Simulation summary

Q: What does transition-state theory on rev-vdW-DF2//r²SCAN+rVV10 give for the etch step Cl2(g) → Cl (on a further Si) + Cl (on a further Si), with the surface's Si-Si and Si-Si parted (the first reaction of Cl2 near the Si-Si back bond of (*Si)SiCl3; once the site has reacted with 2 HCl) on Si(111), with one H on each top Si atom (1.15 nm² cell) (remark: r2SCAN+rVV10 missed its lab check on barriers; another bond may react more easily)?
A: The log10 of the reaction rate per free site (s⁻¹) from the gas at 1 Torr and 25 °C is -3.0, the log10 of the reaction rate per free site (s⁻¹) from the gas at 1 Torr and 250 °C is -0.3, the log10 of the reaction rate per free site (s⁻¹) from the gas at 1 Torr and 600 °C is 1.3, the log10(k/s⁻¹) from the adsorbed state at 25 °C is 2.8, the log10(k/s⁻¹) from the adsorbed state at 250 °C is 6.9 and the log10(k/s⁻¹) from the adsorbed state at 600 °C is 9.1.

Task: estimate the transition-state theory on rev-vdW-DF2//r²SCAN+rVV10 result for the etch step (*O)3SiH + H2O(g) → (*O)2SiH(OH) + *OH (H2O breaking the Si-O back bond) on α-cristobalite SiO2(101) with 4.9 single silanols per nm² (1.63 nm² cell) (remark: r2SCAN+rVV10 missed its lab check on barriers).
Answer: log10 of the reaction rate per free site (s⁻¹) from the gas at 1 Torr and 25 °C -17.2, log10 of the reaction rate per free site (s⁻¹) from the gas at 1 Torr and 250 °C -9.0, log10 of the reaction rate per free site (s⁻¹) from the gas at 1 Torr and 600 °C -4.4, log10(k/s⁻¹) from the adsorbed state at 25 °C -16.5, log10(k/s⁻¹) from the adsorbed state at 250 °C -4.3 and log10(k/s⁻¹) from the adsorbed state at 600 °C 2.2